compound & system & method & remark & lg(r_net / s⁻¹) per site, competing pathways excluded, T = 150 °C & lg(r_net / s⁻¹) per site, competing pathways excluded, T = 250 °C & lg(r_net / s⁻¹) per site, competing pathways excluded, T = 350 °C \\
\hline
amorphous SiO2 with 4.1 OH per nm² & reaction O-[C3H9Si]* + Mo(NtBu)2(NMe2)2 → O-Mo(NtBu)2(NMe2)* + [C3H9Si]NMe2 (Mo(NtBu)2(NMe2)2 = bis(tert-butylimido)bis(dimethylamido)molybdenum) at a full inhibitor layer of (dimethylamino)trimethylsilane (bound by SiMe3(NMe2) + H* → SiC3H9* + C2H7N; 2.8 per nm²), less one molecule per cell,, 1.45 nm² cell, gas at 10 Pa & transition-state theory on r2SCAN+rVV10 & not checked against measurements; an unconfirmed saddle; one patch of a glass that a learned potential made; the slab has a lower form; with estimated vibrations & -22.0 & -18.7 & -16.4 \\